PBEsol gives Ga_Sb[0] (site 4 of 4) in orthorhombic AlGa5As2Sb4 [No. 25] (24-atom cell, from the pure elements) (remark: doubtful) an energy of formation of 1.19 eV.
PBEsol predicts that a neutral Co vacancy (next to 9 Co and 5 Fe) in FeCo3 [P4/nmm] (32-atom cell, Fe-rich) has an energy of formation of 1.58 eV.
r²SCAN gives V_S[0] (site 2 of 5) in monoclinic Zn4CdS5 [No. 8] (30-atom cell, from the pure elements) an energy of formation of 3.60 eV.
HSE06 gives V_Ni[0] (next to 8 Ni and 4 Pd) in tetragonal Ni5Pd4 [No. 139] (27-atom cell, Ni-rich) (remark: doubtful: it includes the strain energy of another functional's geometry) an energy of formation of 0.11 eV.
AM05 predicts that a neutral O vacancy (site 1 of 2) in Rb2PdPtO4 [Pm] (32-atom cell, from the pure elements) (remark: doubtful: it includes the strain energy of another functional's geometry) has an energy of formation of 2.86 eV.
r²SCAN gives H_i[0] in rhombohedral SiGe [No. 146] (48-atom cell, Si-rich) (remark: doubtful) an energy of formation of 1.39 eV.
mBEEF gives Mg_i[0] in orthorhombic SnGaMg14 [No. 38] (32-atom cell, from the pure elements) (remark: doubtful: it includes the strain energy of another functional's geometry) an energy of formation of 1.41 eV.
PBEsol predicts that Te_i[0] in monoclinic Zn5Be5S8Te2 [No. 8] (40-atom cell, from the pure elements) has an energy of formation of 4.12 eV.
LDA predicts that V_Cl[0] in tetragonal PbCs2Cl2At2 [No. 139] (35-atom cell, from the pure elements) (remark: doubtful: it includes the strain energy of another functional's geometry) has an energy of formation of 3.71 eV.
PET-MAD-S 1.6 (machine-learned potential) predicts that Ir_Si[0] in orthorhombic IrTiSi [No. 62] (24-atom cell, from the pure elements) has an energy of formation of 2.29 eV.
PBEsol predicts that Pd_Cu[0] in tetragonal CuPdHf4 [No. 123] (54-atom cell, from the pure elements) has an energy of formation of -1.04 eV.
vdW-DF-cx predicts that a neutral O interstitial in BaLaPd2As2 [P-3m1] (24-atom cell, from the pure elements) (remark: doubtful: it includes the strain energy of another functional's geometry) has an energy of formation of -2.88 eV.
r²SCAN predicts that Ba_i[0] in trigonal MoBaSbO6 [No. 149] (27-atom cell, from the pure elements) (remark: doubtful: the cell, or its vacuum, may be too small for this result) has an energy of formation of 1.84 eV.
r²SCAN gives Zn_Hg[0] (site 1 of 3) in orthorhombic Zn3Hg4CdTe8 [No. 35] (32-atom cell, from the pure elements) an energy of formation of -0.68 eV.
HSE06 predicts that V_Ru[0] in rhombohedral ZnCu2RuSc4 [No. 166] (32-atom cell, from the pure elements) (remark: doubtful: it includes the strain energy of another functional's geometry) has an energy of formation of 2.27 eV.
MACE-MPA-0 (machine-learned potential) gives S_i[0] in triclinic Pt2SnHfS8 [No. 1] (24-atom cell, from the pure elements) (remark: doubtful: it includes the strain energy of another functional's geometry) an energy of formation of 1.63 eV.
TM gives a neutral O vacancy (site 6 of 6) in MgCd3Zn2O6 [Cm] (24-atom cell, from the pure elements) (remark: doubtful: it includes the strain energy of another functional's geometry) an energy of formation of 3.00 eV.
HSE06 gives V_O[0] in tetragonal NaRb5O2Te [No. 123] (36-atom cell, from the pure elements) (remark: doubtful: it includes the strain energy of another functional's geometry) an energy of formation of 2.61 eV.
BEEF-vdW gives a neutral In vacancy in Sc3In2AlN6 [P2/m] (24-atom cell, from the pure elements) (remark: doubtful: it includes the strain energy of another functional's geometry) an energy of formation of 3.50 eV.
MACE-MPA-0 (machine-learned potential) predicts that Zr_i[0] in vacancy-ordered double perovskite ZrCs2Cl6 (36-atom cell, from the pure elements) has an energy of formation of 2.60 eV.
r²SCAN+D3(BJ)-ATM predicts that a neutral Zn vacancy (site 1 of 8) in Zn8SSe7 [P3m1] (48-atom cell, from the pure elements) (remark: doubtful: it includes the strain energy of another functional's geometry) has an energy of formation of 3.84 eV.
r²SCAN+rVV10 gives La_i[0] in hexagonal CuNi4La [No. 187] (36-atom cell, from the pure elements) (remark: doubtful: it includes the strain energy of another functional's geometry) an energy of formation of 3.41 eV.
PET-OMat-S (machine-learned potential) predicts that a neutral Ru vacancy in YMnRuC2 [I-4m2] (25-atom cell, from the pure elements) has an energy of formation of 1.50 eV.
HSE06 gives Mn_Sc[0] in tetragonal RuMnScSi2 [No. 119] (25-atom cell, from the pure elements) (remark: doubtful: it includes the strain energy of another functional's geometry) an energy of formation of 2.41 eV.